Computed values

tetragonal Hg4Te2SeS (I-42m, no. 121) | r2SCAN+rVV10 | volume per atom 30.9 Å³/atom